DFT results

## product complex of the gas-phase ligand exchange Sc(N(CH3)2)3 + SiH2Cl2 → Sc(N(CH3)2)2Cl + SiH2ClN(CH3)2, total electron spin 0
ωB97X-D3(BJ) results
entropy at 298 K and 1 bar relative to the separated reactants: -191.4 J/(mol K)
N-Si distance (additional bond between the two reactants): 2.03 Å
N-Si Mayer bond order (additional bond between the two reactants): 0.53
total Hirshfeld charge on the first reactant's atoms: 0.39 e

## beta-Si3N4 (P63/m), vacancy of Si next to interstitial H, net spin 1 μB at charge -2 and 0 μB at charge -3
DD-r2SCAN + one-dimensional multiphonon theory with HSE06 coupling results
remark: one charge is never the lowest (negative U); from an extrapolated curve; other routes probably dominate; such values missed their lab check badly, and real capture can be far faster
direct multiphonon capture cross-section at 300 K (hole capture at charge -3): 2.7e-23 cm²